First-principles data

## Fe4Ir8In3Ga (Pm-3m)
r2SCAN results
theoretical band gap: 0.0 eV

## BaPbCu₂Se₂F₂ (P4mm)
r2SCAN results
theoretical band gap: 1.4 eV

## La₂NiP (Pnma)
HSE12 results
theoretical band gap: 0.0 eV

## Mg₂GdPt₉ (R3̄m), with the lattice vectors of Mg₂GdNi₉
HSE06 results
theoretical band gap: 0.0 eV

## HoKSe₂ (R3̄m), with the lattice vectors of HoTlSe₂
AM05+U results
remark: doubtful: the run may have ended in a false, metastable or unconverged electronic or spin state
theoretical band gap: 0.0 eV

## NiCu₅ (Cmmm), 5 GPa
r2SCAN results
theoretical band gap: 0.0 eV

## Cr₂P (dichromium phosphide) (Fm3̄m)
HSE06 results
theoretical band gap: 0.0 eV

## C₄Cl₄S₃ (P1̄)
B3PW91 results
theoretical band gap: 3.6 eV

## Sc₄Ir₃Pd (Cmmm)
r2SCAN results
theoretical band gap: 0.0 eV

## BaPb₂Te₃ (P3̄m1), biaxially strained by -1% in the (0001) plane
evGW0@PBEsol results
theoretical band gap: 1.8 eV

## CdHg2Zn2S5 (R3m), on the lattice of CdHg2Zn2Se5
HSE06 results
theoretical band gap: 1.0 eV

## NaCuZrO3 (Cmcm)
HSE06 results
theoretical band gap: 3.7 eV

## CaFe₂Si₂ (I4/mmm), ε = -3% along [001], all other strain components zero
LDA results
theoretical band gap: 0.0 eV

## Ti₂Pt₃ (Immm)
PBEsol results
theoretical band gap: 0.0 eV

## Mg₄Li₃Ge (R3̄m)
PBEsol results
theoretical band gap: 0.0 eV

## ZrNb₄ (C2/m)
PBEsol results
theoretical band gap: 0.0 eV

## Au₂SnBi (Pmmn)
r2SCAN results
theoretical band gap: 0.0 eV

## Lu2C3N6 (C2/m), on the lattice of Y2C3N6
mTASK results
theoretical band gap: 4.4 eV

## KGaBr₆ (P1), with the lattice vectors of RbGaBr₆
GW (G₀W₀@r2SCAN) results
theoretical band gap: 5.1 eV

## RhCo3Al4 (P4/mmm), +2.25% uniaxial strain along [001]
SOGGA results
theoretical band gap: 0.0 eV

## La₄HF₃Cl₈ (Imm2)
HSE06+D3 results
theoretical band gap: 5.5 eV

## AgScPt2Ga2 (P-3m1)
r2SCAN-L results
theoretical band gap: 0.0 eV

## ZnTe (zinc telluride) (P6₄22)
LDA results
theoretical band gap: 0.2 eV
experimental value: ZnTe (F-43m): band gap = 2.28 eV (298 K)

## TaN (P-62m), +3% uniaxial strain along [1-100], other dimensions held
HSE06 results
theoretical band gap: 0.0 eV
experimental value: unstrained TaN (ε, hexagonal, P-62m): band gap = 0 eV (a metal, no gap)